rev-vdW-DF2 run on NO on the Al-terminated (110) surface of D0₂₃ ZrAl3 (remark: some starts fell apart, so it may be short-lived) finished: adsorption zero-point energy difference, adsorbed minus free state = 0.06 eV, net adsorbate charge (Bader partitioning of the electron density) = -2.33 e, work function change upon adsorption at one adsorbate per 1.47 nm² = 0.02 eV, highest unscaled harmonic adsorbate frequency ω_max = 762 cm⁻¹
rev-vdW-DF2 run on Al(N(CH3)2)F2 fragment on the aluminum-terminated Ni2Al3(10-11) surface finished: adsorption zero-point energy difference, adsorbed minus free state = 0.02 eV, work function change upon adsorption at one adsorbate per 1.21 nm² = 0.28 eV, highest unscaled harmonic adsorbate frequency ω_max = 2982 cm⁻¹
rev-vdW-DF2 run on N2 adsorbed on Al/Cu-terminated θ-CuAl2(101) finished: adsorption zero-point energy difference, adsorbed minus free state = 0.01 eV, net adsorbate charge (Bader partitioning of the electron density) = -0.03 e, work function change upon adsorption at one adsorbate per 1.41 nm² = -0.01 eV, highest unscaled harmonic adsorbate frequency ω_max = 2342 cm⁻¹
rev-vdW-DF2 run on NH3 on the mixed aluminum/ruthenium-terminated RuAl (110) surface finished: adsorption zero-point energy difference, adsorbed minus free state = 0.11 eV, net adsorbate charge (Bader partitioning of the electron density) = 0.12 e, work function change upon adsorption at one adsorbate per 1.01 nm² = -0.85 eV, highest unscaled harmonic adsorbate frequency ω_max = 3462 cm⁻¹
rev-vdW-DF2 run on Al(acac)I2 adsorbed on Al-terminated NiAl(100), acac: acetylacetonate finished: adsorption zero-point energy difference, adsorbed minus free state = -0.05 eV, net adsorbate charge (Bader partitioning of the electron density) = -2.78 e, work function change upon adsorption at one adsorbate per 1.49 nm² = -0.01 eV, highest unscaled harmonic adsorbate frequency ω_max = 3043 cm⁻¹